Q: What does rev-vdW-DF2 give for CHCCC adsorbed on Mo(110)?
A: The net QTAIM charge on the adsorbate is -2.11 e, the change in work function due to adsorption of one adsorbate per 1.12 nm² is -0.07 eV and the highest-frequency harmonic mode of the adsorbate is 2950 cm-1.

Task: estimate the rev-vdW-DF2 result for H2O adsorbed on Al/Ni-terminated NiAl(110) precovered with 10.7 O per nm² (0.94 nm² cell) (remark: the surface itself rearranges).
Answer: net QTAIM charge on the adsorbate 0.01 e, work function change upon adsorption, ΔΦ -1.10 eV and highest-frequency harmonic mode of the adsorbate 3629 cm-1

Q: What does r2SCAN+rVV10 give for atomic Cl adsorbed on AlN(0001), with OH on three in four of the top Al atoms and H2O on the rest (coverage 1.00 per nm²) (remark: the slab has an unscreened polarization field; the surface is metastable, as it has a lower form; a bond of the surface opens)?
A: The net atoms-in-molecules (Bader) charge on the adsorbate is -0.29 e, the ΔE_vac on adsorption is 0.50 eV and the absolute Hirshfeld spin moment of the adsorbate is 0.61 μ_B.

Q: What does rev-vdW-DF2 give for Ir(cyclo[CCHCHCHCH]) adsorbed on Al/Ir-terminated IrAl(110)?
A: The net QTAIM charge on the adsorbate is -0.68 e, the change in work function due to adsorption of one adsorbate per 1.02 nm² is -1.15 eV and the highest-frequency harmonic mode of the adsorbate is 3152 cm-1.

Q: What does r2SCAN+rVV10 give for H₂ on NH₂/H-terminated Si(100)-(2×1), one of each per dimer, with the NH₂ groups all on one side of the dimer row (not dissociated, surface concentration 0.85E14 cm-2)?
A: The net atoms-in-molecules (Bader) charge on the adsorbate is -0.01 e and the ΔE_vac on adsorption is 0.01 eV.

Task: estimate the r2SCAN+rVV10 result for MoCl₅ on the silanol-free α-quartz SiO₂(0001) surface terminated by Si–O–Si bridges (not dissociated, surface concentration 0.70E14 cm-2).
Answer: net atoms-in-molecules (Bader) charge on the adsorbate 0.01 e, ΔE_vac on adsorption -0.34 eV and absolute Hirshfeld spin moment of the adsorbate 0.99 μ_B

Q: What does r2SCAN+rVV10 give for adsorption of Ga(acac)3 on hydroxylated α-Al₂O₃(0001) carrying 15.3 bridging OH per nm² (not dissociated, surface concentration 0.73E14 cm-2)?
A: The net atoms-in-molecules (Bader) charge on the adsorbate is 0.02 e and the ΔE_vac on adsorption is -0.56 eV.

Task: estimate the r2SCAN+rVV10 result for SiHCl₃ on H-precovered Ru(0001) at one monolayer, H in fcc hollows (not dissociated, surface concentration 0.99E14 cm-2).
Answer: net atoms-in-molecules (Bader) charge on the adsorbate -0.01 e and adsorption-induced work function change -0.35 eV

Q: What does r2SCAN+rVV10 give for H₂S on clean Co(0001) (not dissociated, surface concentration 1.19E14 cm-2) (remark: at best metastable, as a reacted form is lower in r2SCAN+rVV10)?
A: The net atoms-in-molecules (Bader) charge on the adsorbate is -0.10 e, the adsorption-induced work function change is -0.98 eV and the absolute Hirshfeld spin moment of the adsorbate is 0.03 μ_B.

Task: estimate the rev-vdW-DF2 result for SiH3Cl adsorbed on Si-terminated CoSi2(111) precovered with 5.4 SiCl per nm² (1.12 nm² cell).
Answer: net QTAIM charge on the adsorbate -0.03 e, work function change upon adsorption, ΔΦ 0.00 eV and highest-frequency harmonic mode of the adsorbate 2185 cm-1

Task: estimate the r2SCAN+rVV10 result for SiMe3Cl adsorbed on TiN(111), with a full layer of O in the places of the next N (not dissociated, surface concentration 1.08E14 cm-2) (remark: an idealized termination).
Answer: net atoms-in-molecules (Bader) charge on the adsorbate 0.01 e and adsorption-induced work function change -0.36 eV

Q: What does rev-vdW-DF2 give for AlF2 adsorbed on Al-terminated Al3Ta(110)?
A: The net QTAIM charge on the adsorbate is -0.43 e, the change in work function due to adsorption of one adsorbate per 1.4 nm² is 0.37 eV and the highest-frequency harmonic mode of the adsorbate is 792 cm-1.

Q: What does rev-vdW-DF2 give for a single Ir atom adsorbed on Ir(111) with 5.8 preadsorbed O atoms per nm² (simulation cell of 1.03 nm² in the surface plane)?
A: The net QTAIM charge on the adsorbate is 0.87 e, the work function change upon adsorption, ΔΦ is -0.29 eV and the highest-frequency harmonic mode of the adsorbate is 258 cm-1.

Task: estimate the r2SCAN+rVV10 result for C2H6 adsorbed on β-Si3N4(0001) with 6.0 NH2 and 6.0 NH per nm² (coverage 0.67 per nm², intact).
Answer: net atoms-in-molecules (Bader) charge on the adsorbate -0.01 e and ΔE_vac on adsorption 0.06 eV

Q: What does rev-vdW-DF2 give for CH₃C(CH₃)N on the Si-terminated (10-12) surface of TaSi₂?
A: The net QTAIM charge on the adsorbate is -0.78 e, the change in work function due to adsorption of one adsorbate per 1.53 nm² is -0.81 eV and the highest-frequency harmonic mode of the adsorbate is 3033 cm-1.

Q: What does r2SCAN+rVV10 give for CHF₃(ads) on freestanding ML-WSe₂ (not dissociated, surface concentration 0.66E14 cm-2)?
A: The net atoms-in-molecules (Bader) charge on the adsorbate is -0.02 e and the ΔE_vac on adsorption is 0.19 eV.

Q: What does rev-vdW-DF2 give for Mo(NH)Cl on β-Mo₂N(001) with both Mo and N atoms in the terminating layer?
A: The net QTAIM charge on the adsorbate is -0.66 e, the change in work function due to adsorption of one adsorbate per 1.08 nm² is -0.18 eV and the highest-frequency harmonic mode of the adsorbate is 3414 cm-1.

Q: What does r2SCAN+rVV10 give for SiH3(NMe2) adsorbed on hydroxylated anatase TiO2(001), with 4.7 terminal OH per nm² (not dissociated, surface concentration 0.78E14 cm-2) (remark: the real surface's reconstruction is left out)?
A: The net atoms-in-molecules (Bader) charge on the adsorbate is 0.32 e and the ΔE_vac on adsorption is -0.44 eV.

Task: estimate the rev-vdW-DF2 result for CH₃CH adsorbate on the silicon-terminated (111) face of TiSi₂ in the C54 structure.
Answer: net QTAIM charge on the adsorbate -1.30 e, change in work function due to adsorption of one adsorbate per 1.36 nm² -0.26 eV and highest-frequency harmonic mode of the adsorbate 3010 cm-1

Task: estimate the rev-vdW-DF2 result for CH3N(C)CH adsorbed on Rh(111).
Answer: net QTAIM charge on the adsorbate -0.20 e, change in work function due to adsorption of one adsorbate per 1.01 nm² -1.17 eV and highest-frequency harmonic mode of the adsorbate 3054 cm-1

Task: estimate the r2SCAN+rVV10 result for (CH3)2AlCl adsorbed on unterminated GaN(10-10) (not dissociated, surface concentration 1.01E14 cm-2) (remark: at best metastable, as a reacted form is lower in r2SCAN+rVV10).
Answer: net atoms-in-molecules (Bader) charge on the adsorbate 0.11 e and ΔE_vac on adsorption 0.34 eV

Task: estimate the rev-vdW-DF2 result for atomic F adsorbed on Al-terminated RuAl(100) precovered with 11.2 F per nm² (simulation cell of 1.07 nm² in the surface plane) (remark: the surface itself rearranges; the layer rearranges into a higher form than its reference, and a lower one may exist).
Answer: net QTAIM charge on the adsorbate -0.92 e, work function change upon adsorption, ΔΦ 0.10 eV and highest-frequency harmonic mode of the adsorbate 397 cm-1

Q: What does r2SCAN+rVV10 give for chlorine adatom on the bare monoclinic HfO₂ (-111) facet (0.76 adsorbates per nm²)?
A: The net atoms-in-molecules (Bader) charge on the adsorbate is -0.71 e, the ΔE_vac on adsorption is 0.27 eV and the absolute Hirshfeld spin moment of the adsorbate is 0.00 μ_B.

Task: estimate the rev-vdW-DF2 result for CHOH adsorbed on Si-terminated ZrSi2(021) (axes c < a < b).
Answer: net QTAIM charge on the adsorbate -0.99 e, change in work function due to adsorption of one adsorbate per 0.92 nm² -0.21 eV and highest-frequency harmonic mode of the adsorbate 3290 cm-1

Q: What does r2SCAN+rVV10 give for W(CO)₆ on Si₀.₅Ge₀.₅(100)-(2×1):H, one H on every dimer atom (not dissociated, surface concentration 0.82E14 cm-2) (remark: one random arrangement of the alloy)?
A: The net atoms-in-molecules (Bader) charge on the adsorbate is -0.05 e and the ΔE_vac on adsorption is 0.00 eV.

Task: estimate the rev-vdW-DF2 result for SiH₂CH₂CHCH₂/δ-Ni₂Si(100) (Ni-terminated, axes b < a < c).
Answer: net QTAIM charge on the adsorbate 0.03 e, change in work function due to adsorption of one adsorbate per 1.05 nm² -0.54 eV and highest-frequency harmonic mode of the adsorbate 3098 cm-1

Q: What does r2SCAN+rVV10 give for Ta(NMe2)5 adsorbed on bare Cu(111) (not dissociated, surface concentration 0.67E14 cm-2)?
A: The net atoms-in-molecules (Bader) charge on the adsorbate is 0.04 e and the adsorption-induced work function change is -1.08 eV.

Q: What does r2SCAN+rVV10 give for SiHCl₃ on the Ge(100)-(2×1):H surface, one H on every dimer atom (not dissociated, surface concentration 0.78E14 cm-2)?
A: The net atoms-in-molecules (Bader) charge on the adsorbate is -0.03 e and the ΔE_vac on adsorption is -0.10 eV.